Computed values

Calculations on Nb3Mn2Ru (space group P4/mmm, No. 123) with r2SCAN meta-GGA yield an interband ε2 (0.5 eV) of 53, an interband ε2 (0.75 eV) of 32, an interband ε2 (1 eV) of 27, an interband ε2 (1.25 eV) of 27, an interband ε2 (1.5 eV) of 30 and an interband ε2 (2 eV) of 42.
With r²SCAN+rVV10, we obtain for CaIn2Bi2 (space group Cmcm, No. 63) an interband ε2 (3 eV) of 14 and an interband ε2 (5 eV) of 3.8.